Within AMSET without the carriers' screening of phonons (r²SCAN's bands fitted to HSE06's, with spin-orbit coupling), CuHgZnGaTe4 in I-4 (temperature: 600, bands: hse06, carriers: holes, doping: 19) is found to have a p-type Seebeck coefficient S (10¹⁹ cm⁻³, 600 K, AMSET) of 357 μV K⁻¹, an AMSET power factor S²σ at optimal hole doping at 600 K of 16.3 μW/(cm K²), a peak thermoelectric power factor (PF) for holes along the most favorable axis calculated with AMSET at 600 K of 16.5 μW/(cm K²), an AMSET p-type PF_best/PF_worst at 600 K and the optimal doping for the best axis of 1.0 and a dimensionless figure of merit at 600 K, optimized over hole concentration, for an assumed phonon thermal conductivity of 0.63.
tetragonal MgSnTe4Tl2 in I-42m, #121 (temperature: 300) was studied in Boltzmann equation in the hybrid HSE06, where its average fractional linewidth Γ/ω at room temperature from the HSE06 phonon BTE equals 21.07 %.